DFT results

a 180° domain wall on the (100) plane of Pca2_1 ZrO₂ (same tetragonal pattern in both domains, no polar-layer offset, 0% strain along a and +1.5% along b, both perpendicular to the polarization) was studied in r2SCAN+rVV10 (remark: not checked against measurements), where its wall energy equals 184.8 mJ/m², its barrier for the whole wall to move one step (with oxygen staying in its cation tetrahedron) equals 67.5 mJ/m², its field that removes the barrier for the whole wall to move at 0 K (with oxygen staying in its cation tetrahedron) equals 7.3 MV/cm, its change in polarization across the wall (with oxygen staying in its cation tetrahedron) equals 102.3 μC/cm² and its expansion across the wall equals 3 pm.